r2SCAN molecular dynamics run on initially adsorbate-free Al(111) slab with F added at an areal density of 29.0 nm⁻², recoil ejection of Al from the surface, kick along the outward normal to the Al atom, which has 6 Al-F and 3 Al-Al bonds to the surface and lies 0.98 Å below the highest atom, 0.83 nm² cell at 0 K, one trajectory after a recoil of 22.91 eV finished: local moment μ_Al (within atomic spheres, t = 35.24 fs) = 0.00 μB, local moment μ_Al (within atomic spheres, t = 41.44 fs) = 0.00 μB, local moment μ_Al (within atomic spheres, t = 49.55 fs) = 0.00 μB, local moment μ_Al (within atomic spheres, t = 56.92 fs) = 0.00 μB, local moment μ_Al (within atomic spheres, t = 66.52 fs) = 0.00 μB